Simulation summary

With effective-mass theory with HSE06 parameters and dopant level, we obtain for Cd-doped GaAs (1.3×10¹⁴ cm⁻³) under +0.315% strain (remark: the next with an even envelope) an energy splitting to the next level of 13.6 meV.
With r2SCAN+D4, we obtain for wurtsalt ZnZrN2 (P3m1, No. 156) a net magnetization of 0.00 Bohr magnetons per atom.
Calculations on potassium-doped SnS containing 50 mol% SnSe, with a dopant concentration of 10^19.6 cm⁻³, grown at 650 °C and anion share 1 with our DFT code (r2SCAN) yield a log10 of the free hole concentration p in cm⁻³ of 20.34, a decimal logarithm of the compensation charge density in cm⁻³ of 15.43 and a dopant chemical potential relative to saturation of 0.0417 eV.
Calculations on YPd2Si (Pnma, No. 62) with DFT-r2SCAN yield a crystallographic density Dx of 7.82 g/cm³, an E_hull (compound itself excluded from the hull) of -12 meV atom⁻¹, a cohesive energy (E_coh) of 5.25 eV/atom and a DOS(EF) of 0.36 per eV per atom.
With r2SCAN+rVV10, we obtain for CaMg2Cl6 (P-31m, No. 162) an average volume per atom of 24.0 Å³/atom.
With our DFT code (PBEsol), we obtain for Si(001) + 2 C + 1 O (structure 323340) an energy relative to the initial configuration of -2.55 eV.
Calculations on MnClF (Pmmn, No. 59) with r2SCAN+rVV10 yield an average volume per atom of 18.6 Å³/atom.
With DFT-r2SCAN, we obtain for RaNiSi (Pnma) a formation energy from the elements of -0.42 eV/atom.
Calculations on GdN (Fm-3m, No. 225) with DFT-r2SCAN yield an elongation of the equilibrium crystal shape of 1, an ECS flatness of 1, a dominant facet family's share of the equilibrium crystal shape (ECS) area of 100 %, a mean specific surface energy of the Wulff polyhedron of 1.01 J m-2, an energy of formation for a particle 5 nanometres in size of -1.634 eV/atom and a Wadell sphericity of the Wulff polyhedron of 0.81.
With DFT-PBE, we obtain for the (101) Ir2GaB2 surface (I4/mmm, No. 139) a work function Φ of 4.57 eV.
With DFT-r2SCAN, we obtain for an O interstitial defect (O_i) in Nb5Sn3Ge (P63/mcm, No. 193) an O binding energy (one added atom) of 1.54 eV, a volume change on inserting one O atom of 12.4 Å³ and a change in total magnetic moment of the cell on adding one O atom of 0.00 μB.
Calculations on NaBH3 (C2/c, No. 15) with DFT-r2SCAN yield a crystallographic density Dx of 1.29 g/cm³, an E_hull (compound itself excluded from the hull) of 11 meV atom⁻¹ and a cohesive energy (E_coh) of 3.21 eV/atom.
Calculations on ZnAl2O4 spinel with PBE0 yield a formation energy from the elements of -2.78 eV/atom. In experiments on it, the formation enthalpy is -2071.1 kJ/mol (cubic, 298 K).
Calculations on Ba2ZnUO6 (Fm-3m, No. 225) with r2SCAN+rVV10 yield a crystallographic density Dx of 7.65 g/cm³, an E_hull (compound itself excluded from the hull) of -19 meV atom⁻¹ and a cohesive energy (E_coh) of 6.00 eV/atom.
Calculations on ZnTe doped to 10^19.7 cm⁻³ with lithium and grown at 900 °C with the anion chemical potential a fraction 1 of the way from the anion-poor to the anion-rich limit with VASP (PBEsol with hybrid band edges) yield a log10 of the free hole concentration p in cm⁻³ of 18.67, an acceptor ionization energy of 0.0447 eV, a decimal logarithm of the solubility in atoms per cubic centimetre of 20.90 and a dopant chemical potential relative to saturation of -0.189 eV.
Calculations on Cs2Cu9Te2Se5 (I4mm) with the learned potential PET-MAD, at its own relaxed structure and not DFT's yield an equilibrium volume predicted by a machine-learned interatomic potential of 21.52 Å³/atom, a MLIP formation energy (MLIP-relaxed structures) of -0.395 eV/atom and a ML-potential decomposition energy (negative if stable, all structures relaxed with the same potential) of 24 meV atom⁻¹.